First-principles data

| crystal | space group | theory | remark | result | expt. |
|---|---|---|---|---|---|
| β-Ga2O3/β-Al0.75In0.5Ga0.75O3 heterojunction on β-Ga2O3(−201) | - | a dielectric-dependent hybrid + spin-orbit coupling | this method failed a lab check: barrier for holes | VBO (β-Ga2O3 relative to β-Al0.75In0.5Ga0.75O3) -0.261 eV | - |
| Ni3Zr/alumina | - | r2SCAN | a learned potential made the glass; this method failed a lab check: effective work function on HfO₂ | effective work function of the metal on the dielectric 4.10 eV | - |
| titanium aluminide (001) on top of dititanium carbide (100) | - | r²SCAN+rVV10 | - | ideal work of separation (W_sep) 3.54 J/m^2; shortest interatomic distance across the interface 2.13 Å; contact potential difference 0.777 eV | - |
| LiGeSe2 | P-1 | r2SCAN | - | bulk modulus B 22 GPa | - |
| cubic zinc sulfide | - | derived from HSE06 and from an estimate of the branch point (r²SCAN) | - | shifted branch point energy EBP above the conduction band edge -1.478 eV | - |
| titanium ditelluride (0001)/aluminum arsenide (110) | - | r²SCAN+rVV10 with HSE06 band edges | this method failed a lab check: a barrier's change between two metals on one substrate | barrier height ΦBn 1.13 eV; barrier height ΦBp 0.851 eV | - |
| zinc gallate (110)/tetragonal barium titanate (110) stack, coincidence cell 2 | - | r²SCAN+rVV10 with HSE06 band edges | - | VBO (ZnGa2O4 relative to BaTiO3) -0.178 eV; CBO (ZnGa2O4 relative to BaTiO3) 0.957 eV | - |
| hafnium ditelluride (0001) on top of titanium nitride (100) | - | r²SCAN+rVV10 | - | ideal work of separation (W_sep) 0.730 J/m^2; shortest interatomic distance across the interface 3.05 Å; contact potential difference 1.96 eV | - |
| Pd(001) on Ga2O3(010) (β-gallia structure) | - | r²SCAN+rVV10 with HSE06 band edges | - | barrier height ΦBn 1.63 eV | Pd on Ga2O3 (β): Schottky barrier for electrons = 1.28 eV (single crystal, (010) face, 300 K, C-V) |
| I4/mmm Pt2Si(101) on Pm-3m ThTe(110) | - | r²SCAN+rVV10 | - | ideal work of separation (W_sep) 2.57 J/m^2; shortest interatomic distance across the interface 2.65 Å; contact potential difference 2.40 eV | - |
| bismuth telluride (0001) on top of antimony telluride (0001) | - | r²SCAN+rVV10 | - | ideal work of separation (W_sep) 0.322 J/m^2; shortest interatomic distance across the interface 3.94 Å; interfacial dipole -0.00526 eV | - |
| osmium(0001)–molybdenum ditelluride monolayer interface | - | r²SCAN+rVV10 | - | unrelaxed W_sep 1.49 J/m^2; interfacial separation d_int 2.59 Å; WF of the contact 5.49 eV; vacuum level shift on adding the 2D layer -1.13 eV | - |
| BaTi on amorphous ZrO2 | - | r2SCAN | a learned potential made the glass | work function Φ of the detached electrode 2.56 eV; rigid work of separation 3.55 J/m^2 | - |
| holmium monotelluride (100)/zinc telluride (100) | - | r²SCAN+rVV10 with HSE06 band edges | this method failed a lab check: a barrier's change between two metals on one substrate; 4f levels left out | barrier height ΦBn 0.630 eV; barrier height ΦBp 1.40 eV | - |
| Cr3Mo on amorphous Al2O3 | - | r2SCAN | a learned potential made the glass | work function Φ of the detached electrode 3.97 eV; rigid work of separation 2.65 J/m^2 | - |
| lanthanum scandate/lanthanum yttrium oxide heterojunction on Ba0.5Pb0.5Zr0.25Sn0.75O3(001) | - | a dielectric-dependent hybrid + spin-orbit coupling | - | VBO (LaScO3 relative to LaYO3) 0.112 eV; calculated energy gap of LaScO3 6.07 eV; calculated energy gap of LaYO3 6.83 eV | - |
| zirconium nitride (100) on top of cubic gallium nitride (100) | - | r²SCAN+rVV10 | - | shortest interatomic distance across the interface 2.23 Å; interfacial dipole -5.18 eV | - |
| calcium fluoride (111) on top of silica(110) (I-42d) | - | r²SCAN+rVV10 | - | shortest interatomic distance across the interface 1.60 Å | - |
| sodium(111) on top of triiron silicide (111) | - | r²SCAN+rVV10 | - | ideal work of separation (W_sep) 1.57 J/m^2; shortest interatomic distance across the interface 2.93 Å; contact potential difference -2.20 eV | - |
| chromium sulfide bromide (001)/rhombohedral alumina(01-12) stack | - | r²SCAN+rVV10 with HSE06 band edges | - | VBO (CrSBr relative to Al2O3) 0.820 eV; CBO (CrSBr relative to Al2O3) -5.64 eV | - |
| Hf2N2S(01-11) on top of rhombohedral alumina(01-12) | - | r²SCAN+rVV10 | - | ideal work of separation (W_sep) 1.32 J/m^2; shortest interatomic distance across the interface 1.91 Å; interfacial dipole 0.0491 eV | - |
| SrBi2O4(100) on top of neodymium aluminate (10-14), coincidence cell 2 | - | r²SCAN+rVV10 | - | ideal work of separation (W_sep) 0.442 J/m^2; shortest interatomic distance across the interface 2.52 Å; interfacial dipole -0.900 eV | - |
| Fm-3m Au(111) on Cmce Bi2TeO6(111) | - | r²SCAN+rVV10 | - | shortest interatomic distance across the interface 2.26 Å; interfacial dipole 0.500 eV | - |
| tantalum disulfide (0001) on top of germanium selenide (100) | - | r²SCAN+rVV10 | this method failed a lab check: work of separation | ideal work of separation (W_sep) 0.437 J/m^2 | - |
| TmAu(110) on top of silicon disulfide (110), coincidence cell 2 | - | r²SCAN+rVV10 | this method failed a lab check: work of separation | ideal work of separation (W_sep) 0.571 J/m^2 | - |
| SrNb4O6(001) on top of tungsten carbide (10-10), coincidence cell 2 | - | r²SCAN+rVV10 | - | ideal work of separation (W_sep) 1.73 J/m^2; shortest interatomic distance across the interface 2.25 Å; contact potential difference -2.22 eV | - |
| hafnium(10-11) on top of bismuth indate (100), coincidence cell 2 | - | r²SCAN+rVV10 | - | shortest interatomic distance across the interface 1.93 Å; interfacial dipole -0.441 eV | - |
| Ba3Sn2O7 | I4/mmm | HSE06 | - | minimum direct CB1–CB2 splitting near the CBM (HSE06, up to 5 eV) 1.88 eV | - |
| Ga2InN3 | Cmc21 | r²SCAN+rVV10 | - | modulus of rigidity 90 GPa; modulus of elasticity in tension 231 GPa | - |
| F-43m CdTe(110) on P2/c ZnWO4(111) | - | r²SCAN+rVV10 | - | ideal work of separation (W_sep) 0.375 J/m^2; shortest interatomic distance across the interface 2.38 Å; interfacial dipole -0.691 eV | - |
| Fm-3m NaBr(100) on F-43m TaRuSb(110) | - | r²SCAN+rVV10 | - | ideal work of separation (W_sep) 0.520 J/m^2; shortest interatomic distance across the interface 2.85 Å; interfacial dipole -1.44 eV | - |
| calcium chromate (110) on top of Cu2HgSiS4(110) | - | r²SCAN+rVV10 | - | ideal work of separation (W_sep) 0.440 J/m^2; shortest interatomic distance across the interface 2.05 Å; interfacial dipole 0.251 eV | - |